| crystal | theory | remark | result |
|---|---|---|---|
| TaS2(0001)/Bi2OS2(001) | r2SCAN+rVV10 | this method failed a lab check: work of separation | W_sep 0.39 J/m2 |
| amorphous Si0.9Hf0.1O1.22N0.52 on GaN | dielectric-dependent PBE0 | a learned potential made the glass | calculated Eg,ins 6.613 eV |